First-principles data

perovskite BaZrO<sub>3</sub> supercell of 8 formula units with 1 Ba replaced by La and another 1 by Na, lowest-energy configuration found, relaxed to zero stress, space group P-4m2
functional: r2SCAN+rVV10
remark: not checked against measurements
mean bond distance around Zr: 2.100 angstrom
minimum first-shell bond length R<sub>min</sub> of Zr: 2.084 angstrom
effective number of neighbours coordinating zirconium: 6
greatest distance of any Zr atom from its ideal site: 0.03 angstrom
greatest distance of any O atom from its ideal site: 0.34 angstrom

vacancy-compensated In-doped ZrO<sub>2</sub> (monoclinic, P21/c) with 6.25% In on cation sites and 1.56% vacancies on O sites, film constrained in plane to the (001) net of the polar phase, biaxially strained by 0%, own lowest-energy orientation, alloy modeled by one Zr<sub>30</sub>In<sub>2</sub>O<sub>63</sub> SQS
functional: r2SCAN+rVV10
mean bond length around Zr: 2.139 angstrom